DFT results

Al2 As4 Ca3 (C2/c), aluminum on the calcium site, Wyckoff 4e, fractional coordinates (0, 0.1, 0.25), defect formation energy minimized over allowed chemical potentials
functional: r²SCAN with HSE06 band edges
formation energy for E_F in the middle of the band gap: 1.73 eV